Simulation summary

The Si_Te[0] defect in SiTaTe (P4/nmm) (pure-element reservoirs, 24-atom supercell) was studied in SG4 (remark: doubtful: it includes the strain energy of another functional's geometry), where its formation energy equals 1.31 eV.
The Pt_Al defect in A15 triniobium aluminide (Pm-3n) (25% Pt substitution) was studied in r²SCAN+SOC, where its average DOS within approximately ±0.4 eV of the Fermi level equals 0.977 states/eV per atom.